DFT results

1. Q³ α-cristobalite SiO2(101) surface (4.9 SiOH nm⁻²), band of the Si-O stretch of OH bonded to Ir and Si (one mode per cell) at the reacting site after the step O-H* + Ir(EtCp)(cod) → O-Ir(cod)* + EtCpH (cod = 1,5-cyclooctadiene), 1.6 nm² surface cell: rev-vdW-DF2 (remark: not checked against measurements; the product may have lower forms) surface-normal component of the infrared intensity per cell 31 km/mol